Computed values

formula	space group	experimental value	functional	remark	result
ScPSe2S2	P-1	-	r2SCAN+rVV10	-	per-atom electron population of the occupied Sc(3d) states 1.6; occupied Sc 3d band center relative to the valence band maximum -2.31 eV; per-atom electron population of the occupied P(3p) states 2.9; per-atom electron population of the occupied Se(4p) states 4.5; occupied Se 4p band center relative to the valence band maximum -2.26 eV; per-atom electron population of the occupied S(3p) states 4.5
K2Pu2F7	Cmmm	-	HSE06	-	calculated band gap 0.0 eV
CsNiTiOF5	Imma	-	r2SCAN+U	-	E_above_hull 22 meV per atom; volumetric mass density 4.24 g/cm3
cryolite-type Na3YCl6	-	-	HSE06	-	calculated smallest direct gap 6.66 eV; calculated fundamental gap including spin–orbit effects 6.64 eV
Li3Mn3Ti2O10	P-1	-	r2SCAN+U	-	CBM effective mass 14.00 m_0
CaMg6Zn6	P6/mmm	-	r2SCAN	-	magnitude of CQ(Zn) 2.36 MHz; highest nuclear quadrupole resonance frequency of zinc 0.682 MHz
CaLa4S5	I4/m	-	r2SCAN+rVV10	-	L* (CIELAB colour) 52; a* 29; b* (CIELAB color) 12; C* (CIELAB color) 31
AgWO4	P2/c	-	r2SCAN shifted to the HSE06 gap	-	static refractive index n(0) 3.09; high-frequency dielectric constant 9.55; real part of the complex refractive index at 589 nm 2.04; long-wavelength refractive-index anisotropy 0.856; birefringence Δn at 589 nm 1.021; optical absorption edge at 1 μm⁻¹ (direct transitions only) 1.50 eV
La2In3Bi3	Pmmm	-	HSE06	-	calculated band gap 0.0 eV
Ra2NiNpO6	Fm-3m	-	r2SCAN+U	-	spacing between the uppermost valence band and the next one of like spin 0.11 eV; ΔE to VB top of opposite spin 0.51 eV
AgAsOS	P2_1	-	r2SCAN	-	formation enthalpy -0.6 eV/atom
Y2IrPdIn4	Amm2	-	r2SCAN	-	DOS(EF) (with SOC) 0.51 per eV per atom
HoErO2Se	P2_1/m	-	r2SCAN	-	average net Bader charge per Ho atom 2.11 e; average net Bader charge per Er atom 2.11 e; average net Bader charge per O atom -1.40 e; average net Bader charge per Se atom -1.41 e
CuFeICl3	P1	-	r2SCAN+U+rVV10 shifted to the HSE06 gap	-	calculated absorption onset relative to the band gap 0.13 eV; optical absorption edge at 10 μm⁻¹ (direct transitions only) 2.12 eV; coefficient of direct absorption for 589 nm light 7.1 per μm; maximum theoretical PV efficiency for a 0.5-micrometer-thick absorber (direct absorption only) 19.1 %
Nb2W5	R-3m	-	r2SCAN	-	formation enthalpy -0.1 eV/atom
PrRhSn	P-62m	-	r2SCAN	-	shear modulus μ 34.4 GPa; modulus of elasticity in tension 93.1 GPa; Poisson's ratio (μ) 0.35; volumetric mass density 8.89 g/cm3; K 105 GPa; universal anisotropy index A^U 0.47
AgAl7	Fmmm	-	r2SCAN	-	per-atom electron population of the occupied Ag(4d) states 9.7; mean energy of the filled silver 4d states measured from the Fermi level -6.07 eV; per-atom electron population of the occupied Al(3p) states 2.1; mean energy of the filled aluminum 3p states measured from the Fermi level -4.48 eV
CaY2Au4Al	R-3m	-	r2SCAN	-	average Bader volume per Ca atom 13.2 Å³; average Bader volume per Y atom 14.9 Å³; average Bader volume per Au atom 28.8 Å³; average Bader volume per Al atom 12.9 Å³
Nb2PtZn	Pmmm	-	r2SCAN	-	N(EF) 0.60 per eV per atom
AgIn5	Cmmm	-	r2SCAN	elastically unstable	11 component of the elastic stiffness tensor in Voigt notation 55.6 GPa; 12 component of the elastic stiffness tensor in Voigt notation 44.0 GPa; 13 component of the elastic stiffness tensor in Voigt notation 45.1 GPa; 22 component of the elastic stiffness tensor in Voigt notation 54.3 GPa; 23 component of the elastic stiffness tensor in Voigt notation 45.3 GPa; 33 component of the elastic stiffness tensor in Voigt notation 54.4 GPa
Sr2Ag4InGa3	P-4m2	-	r2SCAN	-	Re εr at 633 nm wavelength -14; imaginary part of the dielectric function at 633 nm 12
TaCuZnGa	Pmmm	-	r2SCAN	-	DOS(EF) (with SOC) 0.31 per eV per atom
TiPd5Au6	Cmmm	-	r2SCAN	-	ωp 3.88 eV; rms band velocity at the Fermi level 4.60 ×10⁵ m/s; resistivity–mean free path product (ρλ) 16.8 ×10⁻¹⁶ Ω m²; minimum plasma frequency 3.32 eV; maximum plasma frequency 4.19 eV; product of resistivity and electron mean free path along the most favourable axis 14.8 ×10⁻¹⁶ Ω m²
Sr3La4Se8	C2/m	-	r2SCAN+rVV10	-	average Bader volume per Sr atom 19.1 Å³; average Bader volume per La atom 23.2 Å³; average Bader volume per Se atom 38.6 Å³
Ag3Al4	R3m	-	r2SCAN	-	formation enthalpy 0.0 eV/atom
AcSeI	P4/nmm	-	r2SCAN+rVV10	-	E_above_hull 57 meV per atom; crystal binding energy relative to isolated atoms 4.75 eV/atom; volumetric mass density 6.40 g/cm3; DFT+SOC formation energy -2.072 eV/atom
Sc6MnAl2	P-62m	-	r2SCAN	-	m(Mn) 3.68 μ_B; m(Al) 0.05 μ_B
SrCaAuSb	F-43m	-	r2SCAN+rVV10 shifted to the HSE06 gap	-	static refractive index n(0) 5.04; high-frequency dielectric constant 25.4; real part of the complex refractive index at 589 nm 3.61; optical absorption edge at 1 μm⁻¹ (direct transitions only) 0.72 eV; calculated absorption onset relative to the band gap 0.01 eV; optical absorption edge at 10 μm⁻¹ (direct transitions only) 0.90 eV
SrScIn	P4/nmm	-	r2SCAN	-	spectral position of the reflectivity minimum 720 nm; dip reflectance 44 %
RbPu2F7	Cmmm	-	r2SCAN	-	E_above_hull 81 meV per atom; crystal binding energy relative to isolated atoms 5.20 eV/atom; volumetric mass density 5.88 g/cm3; DFT+SOC formation energy -3.840 eV/atom
CaLa3Sb4	Pm-3m	-	r2SCAN+rVV10	-	DOS(EF) (with SOC) 0.49 per eV per atom
CsDyZnTe3	Cmcm	band gap = 2.12 eV (orthorhombic, approximate), band gap = 2.12 eV (approximate value)	r2SCAN+rVV10	4f levels left out	calculated smallest direct gap 1.69 eV; calculated fundamental gap including spin–orbit effects 1.46 eV; calculated Eg^dir (with SOC) 1.46 eV